| compound | space group | system | functional | remark | result | expt. |
|---|---|---|---|---|---|---|
| CdZnSn2O6 | R3, rhombohedral | - | MACE-MPA-0 (machine-learned potential) | - | lowest zone-centre optic mode frequency (negative when imaginary) 101.0 cm-1 | - |
| AlBP2 | Amm2, orthorhombic | - | rVV10 | - | density ρ 2.017 g cm⁻³; average distance from each atom to its closest neighbor 2.002 Å; a-axis lattice constant 7.340 Å; lattice parameter b 3.523 Å; c 19.05 Å; mean first-shell distance at the P site 2.001 Å | - |
| AgInI2 | - | ultrathin sheet, -1.6% uniaxial strain along a shortest lattice vector | PBE | - | a-axis lattice constant 4.520 Å; lattice parameter b 9.329 Å; average distance from each atom to its closest neighbor 2.950 Å; thickness t measured between outermost atomic centres 5.490 Å; shortest Ag–neighbor distance in the first coordination shell 2.860 Å; longest center-to-vertex distance in the Ag coordination polyhedron 3.087 Å | - |
| ordered W0.5Mo0.5Co | Cmmm, orthorhombic | - | PET-OMat-S (machine-learned potential) | - | compression modulus 254 GPa | - |
| LaCeBr6 | P-6, hexagonal | +3% uniaxial strain along [0001] | PBE | doubtful | energy relative to the unstrained structure 6.533 meV per atom | - |
| Sc2Ni2SnTe | R3m, rhombohedral | at 9 GPa | GW (G₀W₀@PBE) | - | theoretical direct band gap 1.214 eV | - |
| GaAlBN3 | P3m1, trigonal | - | HSE06@PBE | - | theoretical energy gap 4.58 eV | - |
| La2Pd2Cd | P4/mbm, tetragonal | - | rSCAN | - | theoretical energy gap 0.00 eV | - |
| β-Co | - | - | PBE | - | θD from elastic constants 504.2 K | Debye temperature = 410 K (cubic) |
| AlTaO4 | Cmc21, orthorhombic | - | SevenNet-0 (machine-learned potential) | - | ΔEf -2.75 eV per atom | - |
| Mo2SSe2Te | P3m1, trigonal | +0.5% biaxial strain in the (0001) plane | rev-vdW-DF2 | - | conduction-band effective mass 0.68 mₑ | - |
| PbHfO3 | P4mm, tetragonal | - | PBEsol | - | ΔEf -2.65 eV per atom | - |
| BiTaSe4 | Cmmm, orthorhombic | - | PBE | - | average DOS within approximately ±0.2 eV of the Fermi level 0.236 states/eV per atom | - |
| NbSe2 | - | ultrathin sheet | revPBE | - | WF 5.45 eV | - |
| PNbS4 | I-4, tetragonal | -1% biaxial strain in the (001) plane | SevenNet-l3i5 (machine-learned potential) | - | lowest zone-centre optic mode frequency (negative when imaginary) 70.25 cm-1 | - |
| Nb3WS4Se4 | - | ultrathin sheet, +2% uniaxial strain in its plane, at right angles to a shortest lattice vector | GFN1-xTB (tight binding) | - | average DOS within approximately ±0.2 eV of the Fermi level 0.861 states/eV per atom; energy relative to the unstrained structure 2.184 meV per atom; σ2D (uniaxial, tensile positive) 1.021 N/m | - |